DFT results

We ran HSE on V9Te2Se6 (#1) (remark: doubtful: it includes the strain energy of another functional's geometry) and found that its ΔH_mix relative to V9Se8 (P1) and V9Te8 (P1) is 29.66 meV atom⁻¹.